Calculated properties

compound, symmetry, case, method, result
Sn₃Ge₂Si₃, Pmm2, "neutral Si_Sn center (site 2 of 3), supercell size: 32 atoms, reference: pure elements", SevenNet-0 (machine-learned potential), ΔEf 0.06 eV
Au₄LaBa₃, P4/mmm, -, GGA-PBEsol, N(E) within ~0.4 eV of EF 0.732 states/eV per atom